First-principles data

At the PBE level, In at the Sn position (next to 14 Li) in orthorhombic Li7Sn2 (Cmmm, no. 65) (1 in every 8 substituted) (remark: doubtful: it includes the strain energy of another functional's geometry) shows a substitution energy of 0.80 eV. At the MACE-MPA-0 (machine-learned potential) level, Ag at the Cu position in trigonal AuCuSb2 (P-3m1, no. 164) (1 in every 9 substituted) shows a substitution energy of 0.22 eV.